Simulation summary

Formula; Space group; Case; experiment; Method; Work function [eV]
Ta3O; R-3c; (11-26) facet; -; r2SCAN; 4.03
Ti3Se4; P6_3/m; (11-20) facet; -; r2SCAN; 4.63
MnFe2; Cmcm; (100) surface; -; r2SCAN; 3.85
NiZnP2; Cmcm; (001) surface, no spin; -; r2SCAN; 5.11
Th2BC; Cmcm; (041) facet; -; r2SCAN; 3.34
Ti4MnAl3; P4/mmm; (201) surface; -; r2SCAN; 4.40
W2MnB2; P4/mbm; (201) facet; -; r2SCAN; 4.75
Cr2Ru3Al; P-3m1; (11-21) facet; -; r2SCAN; 4.20
MgTiNi2; Fm-3m; (110) facet, ISPIN = 1; -; r2SCAN; 4.15
Pt7Al3O6; P-3m1; (10-12) facet; -; r2SCAN; 5.22
ZrMoN2; Pnma; (101) facet; -; r2SCAN; 3.51
SrAgBi; Pnma; (013) facet; -; r2SCAN+rVV10; 3.70
Fe3Ir5B2; P4/mbm; (110) surface; -; r2SCAN; 4.47
VMo; Imma; (110) facet; -; r2SCAN; 3.99
chromium disilicide; I4/mmm; (103) facet, ISPIN = 1; CrSi2 (P6222): work function 3.7 eV; r2SCAN; 4.60
Nb8Mn12Be3Zn; P2/m; (10-1) facet, ISPIN = 1; -; PBEsol; 4.33
Pd6CuCd5; Immm; (001) facet; -; r2SCAN; 4.21
Ba2Ni17; R-3m; (10-11) facet; -; r2SCAN; 2.96
V6InGa; Pm-3; (211) facet; -; r2SCAN; 4.01
Co2Ga3; P-3m1; (01-12) facet; -; r2SCAN; 4.67
copper disulfide; C2/m; (100) facet; -; r2SCAN; 5.30
diruthenium phosphide; Fm-3m; (110) facet; -; r2SCAN; 4.66
TiW2Co; Fm-3m; (311) surface; -; PBEsol; 4.01
dihafnium silicide; I4/mcm; (112) facet; -; r2SCAN; 3.53